Calculated properties

Ba$_2$Ga$_3$Si (barium gallium silicide) [Fmmm, #69], neutral gallium monovacancy (site 1 of 2), 24-atom host supercell, chemical potentials taken from the elemental phases by PBEsol → formation enthalpy 1.80 eV
RaAg2SnSe4 [I222], (100) surface, 10.5 Å film by PBEsol (remark: doubtful: the cells may differ in a second way, such as a distortion that only some of them made, so their differences needn't come from the stated change) → calculated energy gap 0.71 eV
Cd7ZnS8 [Imm2], neutral Li interstitial, 32-atom cell, from the pure elements by HSE06 (remark: doubtful: it includes the strain energy of another functional's geometry) → formation enthalpy -0.44 eV
tungsten trioxide [P-42$_1$m, #113], ruthenium incorporated on the tungsten sublattice, 1 out of 8 by r2SCAN → total spin magnetic moment of the cell 2 μB
Ga5P3Sb2 [Imm2], Ge substituting for P (site 1 of 2), 1 in 9 by HSE06 → calculated largest energy gap near the Fermi level 0.761 eV, calculated energy gap between occupied and unoccupied states 0.000 eV
CuAsSe [Pnma, #62], neutral native copper interstitial, 24-atom host supercell, chemical potentials taken from the elemental phases by WC (remark: doubtful: it includes the strain energy of another functional's geometry) → formation enthalpy 1.09 eV
SrAu$_6$Ge (strontium gold germanide) [R-3m, #166], (11-20)-oriented surface, film thickness 17.1 Å by r2SCAN → average DOS within approximately ±0.2 eV of the Fermi level 0.285 states/eV per atom
PdCo2NiGe2 [P3m1] by BLYP → average DOS within approximately ±0.4 eV of the Fermi level 0.799 states/eV per atom, largest on-site spin moment 0.007 μB
Al2B4PAs5 [Cm], Sb substituting for As (site 3 of 5), 1 in 15 by r2SCAN → energy of substitution 0.93 eV
ZrPtSSe$_3$ [Pm, #6], neutral platinum antisite on the zirconium site, supercell of 24 atoms by r2SCAN+D3(BJ) → average outward displacement of the defect's nearest neighbors -0.151 Å, maximum atomic displacement in the host lattice 0.380 Å
intermetallic Ti$_2$V$_{10}$Cr$_3$Mo [Pmmm, #47] by LDA → calculated energy gap 0.00 eV
Sc$_2$Pd$_2$Ge$_3$ (scandium palladium germanide) [Cmcm, #63] by MVS → average DOS within approximately ±0.4 eV of the Fermi level 0.436 states/eV per atom